Computed values

| Compound | Space group | Case | Method | Remark | Formation energy per atom [eV atom⁻¹] | measured |
|---|---|---|---|---|---|---|
| Pb3CdSn2S6 | Cmmm | - | LDA | doubtful: it includes the strain energy of another functional's geometry | -0.55 | - |
| B20 NiSi | P2_13, cubic | - | LDA | doubtful: it includes the strain energy of another functional's geometry | -0.53 | NiSi (Pnma): formation enthalpy = -85.9 kJ/mol |
| La3Ge7 (lanthanum germanide) | Cmmm, orthorhombic | - | PBE | doubtful: it includes the strain energy of another functional's geometry | -0.53 | - |
| FeCl2 (iron chloride) | - | 2D sheet | PBEsol | - | -0.74 | - |
| W2SSe3 | P3m1, trigonal | - | LDA | doubtful: it includes the strain energy of another functional's geometry | -0.71 | - |
| Hf3ZrC3As | Pmmm, orthorhombic | - | LDA | doubtful: it includes the strain energy of another functional's geometry | -0.85 | - |
| Ba3VO5 (barium vanadium oxide) | I4/mcm, tetragonal | - | PBE | - | -2.66 | - |
| TiSnSe4 | - | sheet | PBEsol | - | -0.66 | - |
| ZrP2 (zirconium phosphide) | P6/mmm, hexagonal | - | MACE-MPA-0 (machine-learned potential) | - | -0.35 | - |
| InGaAs2 (indium gallium arsenide) | Pm, monoclinic | - | RPBE+D3 | doubtful: it includes the strain energy of another functional's geometry | -0.28 | - |
| PbSiBiSb | R3m, rhombohedral | - | LDA | - | 0.24 | - |
| WTiC2 (tungsten titanium carbide) | R-3m, rhombohedral | - | PBEsol | - | -0.55 | - |
| Mg2ZrGeO6 | R3 | - | LDA | - | -3.00 | - |
| SnGe3Se3Te | Pm, monoclinic | - | LDA | doubtful: it includes the strain energy of another functional's geometry | -0.17 | - |
| HfSn3O8 (hafnium tin oxide) | P-4m2, tetragonal | - | SevenNet-0 (machine-learned potential) | - | -2.04 | - |
| LiBiGe2O6 | P4/mmm, tetragonal | - | LDA | doubtful: it includes the strain energy of another functional's geometry | -1.83 | - |
| CsAg3Co4F12 (cesium silver cobalt fluoride) | Amm2, orthorhombic | - | PBE+U | - | -2.04 | - |
| LuTlSSe | R3m, rhombohedral | - | MACE-MPA-0 (machine-learned potential) | - | -1.43 | - |
| InAl2Sb3 (indium aluminum antimonide) | I-4m2, tetragonal | - | LAK | doubtful: it includes the strain energy of another functional's geometry | -0.24 | - |
| Ti2Si3C5 | R3m, rhombohedral | - | rev-vdW-DF2 | - | 0.29 | - |
| intermetallic AgIn | Pm-3m, cubic | - | optB88-vdW | - | 0.06 | - |
| Cd5HgSe2Te4 | P3m1, trigonal | - | PET-MAD-S 1.6 (machine-learned potential) | - | -0.56 | - |
| intermetallic MnFe2Pt4Ni5 | Pmm2, orthorhombic | - | PBEsol | - | -0.17 | - |
| Nb3W3Co6Cu | Cm | - | AM05 | doubtful: it includes the strain energy of another functional's geometry | -0.11 | - |